Compound	Space group	System	Functional	Result
Ti3Ru4Zn	R-3m	(0001) surface, ending in half a plane of Zn over Ru	r²SCAN	displacement of surface zinc atoms away from the middle of the slab -0.06 angstrom
SbO(AsO4)	P2_12_12_1	(010)-oriented surface, O termination above OAs, half a plane of O, O, Sb, O and O	r²SCAN	displacement of surface oxygen atoms away from the middle of the slab 0.24 angstrom
ScAu4	I4/m	(101)-oriented surface, Au termination above Au and Sc	r²SCAN	displacement of surface gold atoms away from the middle of the slab -0.08 angstrom
BaCu(PO4)F	P2_12_12_1	(100)-oriented surface, O termination above O	r²SCAN	displacement of surface oxygen atoms away from the middle of the slab 0.02 angstrom
Ba2TaO3N	Cmcm	(011)-oriented surface, Ba2TaO3N termination above Ba2TaO3N	r²SCAN	displacement of surface tantalum atoms away from the middle of the slab -0.19 angstrom; displacement of surface barium atoms away from the middle of the slab -0.05 angstrom; displacement of surface nitrogen atoms away from the middle of the slab 0.06 angstrom
MgSiP2	Pna2_1	(100)-oriented surface, P termination above Mg	r²SCAN	displacement of surface phosphorus atoms away from the middle of the slab 0.24 angstrom
L12 TiRh3	-	(111)-oriented surface, TiRh3 termination above TiRh3	r²SCAN	displacement of surface titanium atoms away from the middle of the slab -0.18 angstrom; displacement of surface rhodium atoms away from the middle of the slab -0.04 angstrom
CaYCuS3	Cmcm	(001)-oriented surface, half a plane of CaCuS termination above S	r²SCAN	displacement of surface calcium atoms away from the middle of the slab -0.80 angstrom; displacement of surface sulfur atoms away from the middle of the slab -0.01 angstrom; displacement of surface copper atoms away from the middle of the slab -0.33 angstrom
UTe4Br5	P-1	(010)-oriented surface, Br termination above Br, Br and Br	r2SCAN+rVV10	displacement of surface bromine atoms away from the middle of the slab 0.12 angstrom
Hf3Zr2Fe2	C2/m	(001)-oriented surface, Hf termination above Fe	r²SCAN	displacement of surface hafnium atoms away from the middle of the slab -0.30 angstrom
W2C	Pbcn	(111) surface, ending in W over W, W and 2 C	r²SCAN	displacement of surface tungsten atoms away from the middle of the slab -0.28 angstrom
HfSiO4	I4_1/amd	(101)-oriented surface, Hf termination above 2 O	r²SCAN	displacement of surface hafnium atoms away from the middle of the slab -0.36 angstrom
BiCuOTe	P4/nmm	(100) surface, ending in BiCuOTe over BiCuOTe	r²SCAN	displacement of surface bismuth atoms away from the middle of the slab -0.21 angstrom; displacement of surface copper atoms away from the middle of the slab -0.58 angstrom; displacement of surface oxygen atoms away from the middle of the slab -0.13 angstrom; displacement of surface tellurium atoms away from the middle of the slab 0.20 angstrom
Sc6Se5S	C2/m	(131) surface, ending in Sc over Sc4Se5S	r²SCAN	displacement of surface scandium atoms away from the middle of the slab -0.48 angstrom
NbNi4P16	C2/c	(001) surface, ending in P over P and NiP	r²SCAN	displacement of surface phosphorus atoms away from the middle of the slab -0.12 angstrom
YAu2Si2	I4/mmm	(001)-oriented surface, half a plane of Au termination above Si	r²SCAN	displacement of surface gold atoms away from the middle of the slab -0.56 angstrom
Li2CuAs	P63/mmc	(10-10) surface, ending in half a plane of Cu over Li2As	r²SCAN	displacement of surface copper atoms away from the middle of the slab -0.37 angstrom
EuPdGa3	Cmcm	(001)-oriented surface, half a plane of EuPdGa termination above 2 Ga	r²SCAN	displacement of surface palladium atoms away from the middle of the slab -0.43 angstrom; displacement of surface gallium atoms away from the middle of the slab -0.07 angstrom; displacement of surface europium atoms away from the middle of the slab -0.16 angstrom
ordered CuGa0.5Al0.5O2	P-3m1	(10-10)-oriented surface, CuO2 termination above GaAl	r²SCAN	displacement of surface copper atoms away from the middle of the slab -0.04 angstrom
HfTaSn	I4/mmm	(001)-oriented surface, Hf termination above Sn	r²SCAN	displacement of surface hafnium atoms away from the middle of the slab -0.33 angstrom
MnPO4	Pnma	(110)-oriented surface, O termination above O and P	r2SCAN+U	displacement of surface oxygen atoms away from the middle of the slab -0.36 angstrom
CaMgSnO4	Imma	(110)-oriented surface, half a plane of Ca termination above 2 O	r²SCAN	displacement of surface calcium atoms away from the middle of the slab -0.45 angstrom
LaPd2Ga2	P4/nmm	(112)-oriented surface, PdGa termination above La2Pd2Ga2	r²SCAN	displacement of surface palladium atoms away from the middle of the slab -0.46 angstrom; displacement of surface gallium atoms away from the middle of the slab -0.14 angstrom
YPd2Ge2	I4/mmm	(103)-oriented surface, Pd termination above Ge	r²SCAN	displacement of surface palladium atoms away from the middle of the slab -0.41 angstrom
Rh7Bi4S4	C2/m	(001) surface, ending in half a plane of Rh over Rh and 2 S	r²SCAN	displacement of surface rhodium atoms away from the middle of the slab -1.48 angstrom
ZrNiGa2	I4mm	(110)-oriented surface, half a plane of Ni2Ga4 termination above Zr	r²SCAN	displacement of surface nickel atoms away from the middle of the slab -0.42 angstrom
ScHfN2	P4/mmm	(110)-oriented surface, ScHfN2 termination above ScHfN2	r²SCAN	displacement of surface scandium atoms away from the middle of the slab -0.06 angstrom; displacement of surface hafnium atoms away from the middle of the slab -0.12 angstrom; displacement of surface nitrogen atoms away from the middle of the slab 0.01 angstrom
GdVO3	Pnma	(100)-oriented surface, 2 O termination above Gd	r2SCAN+U	displacement of surface oxygen atoms away from the middle of the slab -0.21 angstrom
AlB2-type GdB2	-	(0001)-oriented surface, half a plane of Gd termination above 2 B	r²SCAN	displacement of surface gadolinium atoms away from the middle of the slab -0.22 angstrom
NiPdGe	P4/nmm	(100) surface, ending in half a plane of NiPdGe over NiPdGe	r²SCAN	displacement of surface nickel atoms away from the middle of the slab -0.17 angstrom; displacement of surface palladium atoms away from the middle of the slab -0.43 angstrom; displacement of surface germanium atoms away from the middle of the slab -0.05 angstrom
WO3	P2_1/c	(001)-oriented surface, O termination above WO2	r²SCAN	displacement of surface oxygen atoms away from the middle of the slab 0.18 angstrom
AgBS2	R3c	(11-20)-oriented surface, Ag termination above AgS	r²SCAN	displacement of surface silver atoms away from the middle of the slab -0.75 angstrom